Relaxed structures from a DFT study of Ti on Ga's site at the As core of the 30° Shockley partial in GaAs (F-43m)

They can include metastable forms and reference structures, such as a clean host or a free molecule. Learned potentials proposed many of the starting structures, and made any amorphous part.

The defect in the dipole's cell (As288Ga287Ti, net moment 1 μB), relaxed in r2SCAN:
576
Lattice="21.4436 -19.6645 0.9696 20.3312 19.6645 -0.8532 0 0 16.0337" pbc="T T T"
As 12.496 9.418 -0.367
Ga 28.723 10.223 -0.284
As 17.194 6.13 -0.189
As 24.15 6.121 -0.153
Ga 19.515 6.94 -0.154
Ga 26.456 6.935 -0.206
As 19.489 9.394 -0.166
As 26.426 9.387 -0.209
Ga 14.832 10.22 -0.238
Ga 21.806 10.207 -0.158
As 14.858 12.679 -0.208
Ga 24.216 3.669 -0.099
As 21.808 12.662 -0.122
Ga 17.19 13.489 -0.133
Ga 24.119 13.479 -0.149
As 24.145 15.934 -0.073
Ga 15.206 0.391 0.04
Ga 22.026 0.398 0.045
As 17.255 15.944 -0.046
Ga 19.586 16.778 -0.019
Ga 26.861 -2.857 0.235
As 12.958 -0.449 0.17
Ga 12.982 -2.916 0.306
As 31.644 -3.583 0.393
Ga 10.728 -6.3 0.48
Ga 31.624 -6.064 0.492
As 10.751 -3.888 0.486
As 8.392 -7.007 0.599
Ga 6.109 -2.896 0.721
Ga 34.001 -2.806 0.86
As 6.151 -0.422 0.851
Ga 3.911 0.444 0.965
As 41.227 -0.424 1.099
Ga 38.937 0.411 1.161
As 4.216 2.887 1.2
As 34.164 -0.365 1.279
Ga 6.574 3.691 1.262
As 6.632 6.148 1.363
Ga 34.489 3.746 1.506
As 34.526 6.188 1.537
Ga 8.973 6.942 1.546
As 11.345 2.932 1.583
Ga 11.328 10.258 1.613
As 32.189 2.994 1.674
As 13.685 6.136 1.711
Ga 29.907 6.994 1.672
As 29.891 9.433 1.696
As 9.645 -0.58 1.791
Ga 13.726 3.68 1.771
Ga 27.678 3.677 1.849
As 27.621 6.133 1.79
Ga 16.018 6.945 1.8
As 16 9.402 1.781
As 22.963 9.39 1.842
Ga 18.327 10.212 1.836
Ga 25.273 10.204 1.804
As 25.269 12.658 1.837
As 18.428 2.852 1.903
As 25.38 2.855 1.908
Ga 20.741 3.669 1.917
As 20.678 6.122 1.859
Ga 22.991 6.936 1.851
As 18.342 12.669 1.874
Ga 20.662 13.487 1.893
As 23.22 -0.421 2.047
As 30.043 -0.408 1.953
Ga 25.52 0.402 2.008
As 20.714 15.943 1.977
Ga 23.03 16.775 1.959
As 16.278 -0.423 2.111
Ga 18.573 0.403 2.068
As 18.73 -16.79 2.209
Ga 21.041 -15.958 2.175
As 21.044 -3.687 2.192
Ga 16.409 -2.874 2.222
Ga 23.356 -2.871 2.192
Ti 11.825 0.541 2.175
As 21.106 -13.503 2.251
Ga 16.498 -12.672 2.313
Ga 23.425 -12.684 2.259
As 16.503 -10.223 2.338
As 23.449 -10.227 2.289
Ga 18.811 -9.408 2.293
Ga 25.773 -9.412 2.33
As 18.79 -6.956 2.277
As 25.767 -6.955 2.305
Ga 21.101 -6.139 2.258
As 14.116 -3.711 2.325
As 28.052 -3.676 2.283
Ga 30.374 -2.82 2.319
Ga 14.158 -6.163 2.36
Ga 28.092 -6.131 2.375
Ga 9.573 -2.99 2.427
Ga 32.171 0.654 2.376
As 30.446 -10.248 2.479
Ga 11.876 -9.444 2.47
As 11.863 -7.001 2.501
As 32.794 -6.931 2.532
Ga 7.241 -6.193 2.618
As 7.264 -3.743 2.674
Ga 7.508 0.395 2.742
Ga 35.137 -6.148 2.755
As 35.192 -3.691 2.842
Ga 37.549 -2.89 2.937
As 2.839 -0.424 2.974
Ga 0.554 0.42 3.035
As 37.792 -0.437 3.146
Ga 35.509 0.366 3.244
As 7.779 2.82 3.252
As 35.616 2.855 3.46
Ga 10.141 3.605 3.59
As 10.156 6.087 3.591
Ga 33.378 6.987 3.562
As 12.494 9.406 3.644
Ga 31.083 3.845 3.689
As 31.049 6.26 3.68
Ga 12.491 6.931 3.695
Ga 28.735 10.22 3.72
As 14.901 2.829 3.829
As 28.84 2.86 3.841
As 17.183 6.116 3.821
Ga 26.463 6.946 3.799
As 19.488 9.389 3.842
As 26.431 9.397 3.798
Ga 14.827 10.22 3.773
Ga 21.806 10.207 3.85
As 14.848 12.683 3.804
As 21.914 2.852 3.93
Ga 17.235 3.658 3.882
Ga 24.217 3.669 3.906
As 24.157 6.123 3.852
Ga 19.507 6.933 3.855
As 21.818 12.665 3.884
Ga 17.181 13.488 3.88
Ga 24.132 13.487 3.858
As 24.185 15.946 3.931
Ga 22.061 0.401 4.041
Ga 28.913 0.38 3.978
As 17.236 15.943 3.974
Ga 19.565 16.774 3.995
As 19.767 -0.42 4.063
As 26.627 -0.421 4.056
Ga 15.052 0.374 4.097
As 22.184 -16.783 4.173
Ga 17.578 -15.965 4.231
Ga 24.511 -15.952 4.182
As 17.58 -3.695 4.222
As 24.531 -3.692 4.219
Ga 19.88 -2.872 4.187
As 17.639 -13.507 4.3
As 24.583 -13.497 4.267
Ga 19.949 -12.685 4.264
Ga 26.914 -12.682 4.328
As 19.965 -10.228 4.294
As 26.949 -10.221 4.348
Ga 22.281 -9.411 4.289
As 15.329 -6.97 4.349
As 22.266 -6.957 4.272
Ga 17.632 -6.146 4.284
Ga 24.586 -6.144 4.294
Ga 26.848 -2.865 4.252
As 12.743 -0.522 4.288
As 13.049 -10.243 4.441
Ga 15.35 -9.417 4.355
As 29.298 -6.928 4.406
As 31.66 -3.581 4.398
Ga 12.965 -2.944 4.356
Ga 29.282 -9.4 4.456
Ga 10.671 -6.151 4.495
Ga 31.629 -6.064 4.498
As 10.643 -3.674 4.515
As 8.383 -6.996 4.607
Ga 6.173 -2.9 4.726
As 6.421 -0.437 4.818
Ga 34.042 -2.845 4.853
Ga 4.094 0.417 4.938
Ga 32.256 0.649 4.859
As 41.156 -0.425 5.128
Ga 38.867 0.414 5.202
As 4.246 2.874 5.2
As 34.38 -0.432 5.274
Ga 6.593 3.678 5.256
As 6.643 6.14 5.361
Ga 34.51 3.751 5.485
As 34.534 6.191 5.545
As 32.227 2.974 5.637
Ga 8.98 6.939 5.556
Ga 11.328 10.258 5.621
As 11.382 2.763 5.693
As 13.674 6.107 5.727
Ga 29.901 7.002 5.71
As 29.888 9.439 5.716
Ga 13.714 3.641 5.804
Ga 27.669 3.682 5.827
As 27.615 6.137 5.798
Ga 16.006 6.932 5.809
As 15.997 9.392 5.787
As 22.959 9.385 5.849
Ga 18.324 10.205 5.843
Ga 25.269 10.195 5.814
As 30.243 -0.35 5.947
As 18.43 2.852 5.907
As 25.373 2.855 5.917
Ga 20.743 3.668 5.921
As 20.679 6.12 5.865
Ga 22.992 6.932 5.856
As 25.258 12.645 5.851
As 18.344 12.662 5.877
Ga 20.664 13.485 5.896
Ga 18.599 0.404 6.043
Ga 25.482 0.402 6.046
As 20.72 15.941 5.974
Ga 23.036 16.78 5.952
As 16.312 -0.431 6.07
As 23.193 -0.423 6.074
As 18.716 -16.788 6.221
Ga 21.031 -15.956 6.187
As 21.041 -3.688 6.207
Ga 16.42 -2.883 6.22
Ga 23.351 -2.873 6.204
As 21.1 -13.501 6.261
Ga 16.503 -12.669 6.32
Ga 23.419 -12.676 6.269
As 23.449 -10.221 6.297
Ga 18.811 -9.407 6.304
Ga 25.775 -9.404 6.34
As 18.788 -6.955 6.292
As 25.775 -6.946 6.313
Ga 21.099 -6.141 6.271
As 14.141 -3.746 6.329
As 28.075 -3.657 6.287
Ga 30.402 -2.783 6.317
Ga 11.649 0.366 6.32
As 16.504 -10.221 6.352
Ga 11.876 -9.45 6.446
As 11.867 -7.01 6.445
Ga 14.17 -6.19 6.367
Ga 28.103 -6.117 6.382
As 30.448 -10.252 6.485
As 32.79 -6.931 6.543
Ga 7.229 -6.215 6.637
Ga 9.528 -3.014 6.636
As 7.228 -3.775 6.72
Ga 35.131 -6.147 6.775
As 35.177 -3.688 6.878
As 2.873 -0.417 6.913
Ga 7.358 0.433 6.947
Ga 37.528 -2.878 6.957
Ga 0.583 0.42 6.991
As 37.708 -0.419 7.202
As 9.523 -0.619 7.27
Ga 35.412 0.443 7.334
As 7.756 2.854 7.282
As 35.599 2.901 7.481
Ga 10.147 3.6 7.611
As 10.153 6.081 7.595
Ga 33.371 6.99 7.569
Ga 31.084 3.726 7.675
As 31.069 6.179 7.678
Ga 12.487 6.933 7.7
As 12.494 9.407 7.651
Ga 28.723 10.221 7.732
As 14.945 2.849 7.843
As 28.812 2.884 7.838
As 17.194 6.13 7.829
Ga 26.456 6.934 7.811
As 26.426 9.386 7.808
Ga 14.83 10.215 7.78
As 14.856 12.675 7.809
Ga 29 0.441 7.911
As 21.909 2.85 7.94
Ga 17.258 3.679 7.893
Ga 24.215 3.669 7.916
As 24.149 6.121 7.863
Ga 19.515 6.94 7.863
As 19.488 9.393 7.851
Ga 21.805 10.206 7.858
As 21.806 12.66 7.894
Ga 17.189 13.487 7.883
Ga 24.116 13.476 7.868
As 24.139 15.931 7.943
As 26.7 -0.408 8.031
As 17.253 15.942 7.97
Ga 19.584 16.777 7.997
As 19.728 -0.418 8.084
Ga 15.221 0.412 8.075
Ga 22.028 0.398 8.061
As 22.191 -16.784 8.171
Ga 17.578 -15.96 8.247
Ga 24.519 -15.955 8.18
As 17.568 -3.691 8.239
As 24.541 -3.683 8.225
Ga 19.871 -2.869 8.199
As 12.981 -0.463 8.207
As 17.638 -13.503 8.312
As 24.585 -13.499 8.266
Ga 19.948 -12.683 8.275
Ga 26.918 -12.692 8.329
As 19.968 -10.227 8.303
Ga 22.283 -9.408 8.299
As 22.272 -6.954 8.279
Ga 17.623 -6.144 8.297
Ga 24.591 -6.137 8.3
Ga 12.992 -2.926 8.328
Ga 26.86 -2.855 8.251
As 26.95 -10.228 8.354
Ga 15.34 -9.423 8.37
As 15.32 -6.974 8.371
As 29.293 -6.932 8.415
As 31.644 -3.584 8.409
As 13.029 -10.225 8.451
Ga 29.281 -9.405 8.462
Ga 10.732 -6.31 8.494
Ga 31.623 -6.065 8.508
As 10.76 -3.9 8.505
As 8.393 -7.01 8.616
Ga 6.102 -2.901 8.74
Ga 34.001 -2.807 8.877
As 6.143 -0.427 8.875
Ga 3.904 0.443 8.982
As 41.226 -0.425 9.115
Ga 38.936 0.41 9.176
As 4.218 2.886 9.217
As 34.163 -0.365 9.296
Ga 6.579 3.689 9.278
As 6.634 6.147 9.379
Ga 34.488 3.746 9.523
As 34.526 6.188 9.555
Ga 8.979 6.933 9.561
Ga 11.327 10.257 9.628
As 11.424 2.808 9.688
As 32.189 2.994 9.691
As 13.687 6.13 9.731
Ga 29.908 6.994 9.689
As 29.891 9.433 9.713
As 9.584 -0.625 9.795
Ga 13.741 3.673 9.806
As 27.621 6.133 9.806
Ga 16.016 6.945 9.818
As 16.001 9.401 9.798
Ga 25.271 10.2 9.821
As 18.432 2.856 9.922
As 25.38 2.855 9.925
Ga 20.744 3.67 9.933
Ga 27.678 3.677 9.865
As 20.679 6.122 9.876
Ga 22.991 6.935 9.868
As 22.961 9.388 9.858
Ga 18.327 10.212 9.853
As 18.341 12.668 9.89
As 25.264 12.652 9.853
Ga 20.661 13.486 9.91
As 30.043 -0.407 9.97
Ga 25.521 0.403 10.024
As 20.712 15.942 9.994
Ga 23.027 16.774 9.976
As 16.285 -0.417 10.135
As 23.222 -0.42 10.063
Ga 11.764 0.398 10.12
Ga 18.581 0.407 10.088
As 18.729 -16.791 10.225
Ga 21.039 -15.958 10.191
As 21.047 -3.687 10.211
Ga 16.413 -2.87 10.241
Ga 23.358 -2.871 10.209
As 21.104 -13.503 10.267
Ga 16.498 -12.674 10.333
Ga 23.423 -12.683 10.275
As 23.448 -10.227 10.304
Ga 18.812 -9.409 10.311
Ga 25.771 -9.41 10.345
As 18.792 -6.957 10.296
As 25.766 -6.954 10.32
Ga 21.103 -6.14 10.276
As 14.121 -3.707 10.347
As 28.051 -3.674 10.298
Ga 30.373 -2.819 10.335
As 16.504 -10.226 10.36
Ga 14.158 -6.162 10.382
Ga 28.091 -6.128 10.389
Ga 9.558 -3.013 10.435
Ga 32.171 0.654 10.394
As 30.448 -10.255 10.492
Ga 11.877 -9.445 10.488
As 11.864 -7.002 10.52
As 32.794 -6.932 10.548
Ga 7.235 -6.202 10.635
As 7.252 -3.758 10.69
Ga 35.137 -6.149 10.771
Ga 7.493 0.414 10.764
As 35.192 -3.692 10.858
Ga 37.549 -2.89 10.953
As 2.834 -0.425 10.991
Ga 0.55 0.42 11.052
As 37.792 -0.437 11.163
Ga 35.509 0.365 11.261
As 7.791 2.831 11.27
As 35.616 2.854 11.477
Ga 10.164 3.593 11.609
As 10.159 6.08 11.598
Ga 33.378 6.988 11.58
Ga 31.083 3.846 11.706
As 31.049 6.261 11.697
Ga 12.49 6.935 11.707
As 12.494 9.409 11.66
Ga 28.737 10.222 11.737
As 17.189 6.125 11.838
Ga 26.464 6.947 11.816
As 26.432 9.398 11.815
Ga 14.827 10.222 11.79
As 14.848 12.684 11.821
As 14.926 2.855 11.855
As 21.916 2.853 11.948
As 28.84 2.861 11.857
Ga 17.252 3.671 11.906
Ga 24.218 3.67 11.924
As 24.158 6.124 11.87
Ga 19.512 6.938 11.872
As 19.49 9.393 11.859
Ga 21.808 10.209 11.867
As 21.818 12.666 11.901
Ga 17.181 13.489 11.897
Ga 24.132 13.487 11.875
As 24.183 15.946 11.948
Ga 28.914 0.38 11.995
As 17.237 15.944 11.991
Ga 19.565 16.774 12.012
As 19.773 -0.419 12.08
As 26.628 -0.421 12.073
Ga 15.06 0.411 12.105
Ga 22.065 0.402 12.058
As 22.182 -16.783 12.188
Ga 17.578 -15.967 12.248
Ga 24.509 -15.951 12.196
As 17.581 -3.693 12.241
As 24.532 -3.691 12.237
Ga 19.881 -2.871 12.205
As 12.736 -0.427 12.237
As 17.64 -13.509 12.318
As 24.58 -13.496 12.281
Ga 19.949 -12.685 12.281
Ga 26.91 -12.678 12.34
As 19.966 -10.229 12.311
Ga 22.281 -9.411 12.306
As 22.267 -6.957 12.289
Ga 17.633 -6.144 12.301
Ga 24.587 -6.144 12.31
Ga 12.942 -2.879 12.337
Ga 26.849 -2.864 12.269
As 26.948 -10.217 12.361
Ga 15.349 -9.415 12.374
As 15.33 -6.966 12.369
As 29.296 -6.922 12.417
As 31.661 -3.58 12.414
As 13.049 -10.241 12.46
Ga 29.279 -9.392 12.462
Ga 10.674 -6.144 12.51
Ga 31.63 -6.062 12.512
As 10.641 -3.666 12.525
As 8.386 -6.994 12.624
Ga 6.171 -2.901 12.741
As 6.415 -0.436 12.833
Ga 34.042 -2.844 12.869
Ga 32.257 0.649 12.875
Ga 4.09 0.418 12.953
As 41.156 -0.425 13.146
Ga 38.868 0.413 13.22
As 4.242 2.876 13.213
As 34.381 -0.431 13.291
Ga 6.585 3.687 13.266
As 6.64 6.149 13.371
Ga 34.51 3.751 13.502
Ga 8.971 6.967 13.543
As 34.534 6.191 13.563
Ga 11.328 10.265 13.633
As 11.377 2.793 13.715
As 32.228 2.974 13.654
As 13.676 6.116 13.742
Ga 29.902 7.004 13.728
As 29.889 9.442 13.733
Ga 13.718 3.652 13.822
Ga 27.669 3.683 13.844
As 27.616 6.138 13.815
Ga 16.009 6.937 13.826
As 15.998 9.396 13.804
Ga 25.27 10.196 13.831
As 18.437 2.856 13.929
As 25.374 2.855 13.935
Ga 20.748 3.67 13.941
As 20.681 6.122 13.882
Ga 22.993 6.934 13.873
As 22.96 9.386 13.866
Ga 18.326 10.208 13.86
As 25.259 12.646 13.867
As 18.345 12.664 13.895
Ga 20.665 13.486 13.913
As 30.244 -0.35 13.964
As 20.721 15.943 13.992
Ga 23.038 16.781 13.97
As 16.314 -0.424 14.071
As 23.194 -0.423 14.092
Ga 18.601 0.407 14.056
Ga 25.483 0.402 14.063
As 18.716 -16.789 14.238
Ga 21.031 -15.956 14.203
As 21.042 -3.688 14.224
Ga 16.413 -2.875 14.233
Ga 23.352 -2.873 14.221
As 21.101 -13.501 14.278
Ga 16.504 -12.669 14.337
Ga 23.42 -12.676 14.286
As 23.45 -10.22 14.314
Ga 18.812 -9.407 14.321
As 18.789 -6.955 14.309
As 25.776 -6.946 14.329
Ga 21.1 -6.141 14.288
As 14.121 -3.708 14.321
As 28.076 -3.656 14.304
Ga 30.402 -2.783 14.334
Ga 11.614 0.39 14.304
As 16.505 -10.22 14.369
Ga 25.776 -9.404 14.356
Ga 14.162 -6.161 14.374
Ga 28.104 -6.117 14.397
As 30.444 -10.232 14.49
Ga 11.876 -9.443 14.464
As 11.865 -7 14.463
As 32.791 -6.926 14.559
Ga 9.523 -3.004 14.643
Ga 7.229 -6.214 14.653
As 7.227 -3.774 14.734
Ga 35.132 -6.144 14.791
As 35.177 -3.687 14.894
As 2.875 -0.416 14.932
Ga 37.529 -2.878 14.975
Ga 0.584 0.42 15.009
Ga 7.366 0.439 14.954
As 37.708 -0.419 15.219
As 9.522 -0.616 15.269
As 7.744 2.868 15.29
Ga 35.413 0.443 15.351
As 35.6 2.9 15.498
Ga 10.104 3.695 15.567
As 10.136 6.148 15.584
Ga 33.371 6.992 15.586
Ga 31.085 3.727 15.692
As 31.069 6.179 15.695
Ga 12.487 6.947 15.71
Ga 29 0.44 15.928
As 14.942 2.841 15.855
As 28.812 2.884 15.855
Ga 17.253 3.678 15.909
As 26.7 -0.409 16.049
As 21.911 2.85 15.96
As 19.726 -0.418 16.099
As 22.191 -16.784 16.188
Ga 24.518 -15.953 16.195
As 24.542 -3.684 16.242
Ga 19.867 -2.869 16.214
Ga 17.579 -15.961 16.264
As 17.639 -13.503 16.328
As 24.586 -13.498 16.282
Ga 19.949 -12.683 16.292
Ga 26.919 -12.69 16.344
As 19.969 -10.227 16.32
Ga 22.285 -9.409 16.316
As 22.273 -6.954 16.297
Ga 17.62 -6.142 16.311
Ga 24.592 -6.138 16.318
As 17.563 -3.689 16.25
As 26.95 -10.227 16.37
Ga 15.338 -9.415 16.381
As 15.314 -6.963 16.377
As 29.294 -6.93 16.432
As 13.028 -10.223 16.467
Ga 29.281 -9.403 16.478
